crystal & space group & system & functional & result \\
\hline
Co3TlN & #221 & AFM, alternating (111) planes & DFT (PBE) & density of states within about 0.4 eV of the Fermi energy 1.125 states/eV per atom; maximum atom-resolved spin moment 0.686 μB; energy relative to the ferromagnetically initialized state 46.25 meV per Co atom \\
TiNb3Al2C2 & #164 & under biaxial strain of +1% in the (0001) plane & optB88-vdW & density of states within about 0.4 eV of the Fermi energy 0.394 states/eV per atom \\
TiVO4 & #109 & - & r2SCAN meta-GGA & density of states within about 0.4 eV of the Fermi energy 0.281 states/eV per atom; spin polarization near the Fermi level 99.61 %; maximum atom-resolved spin moment 1.035 μB \\
VSn2NbSe8 & P2/m & - & PBE+D3(BJ) & density of states within about 0.4 eV of the Fermi energy 0.391 states/eV per atom; spin polarization near the Fermi level 40.27 %; maximum atom-resolved spin moment 1.519 μB \\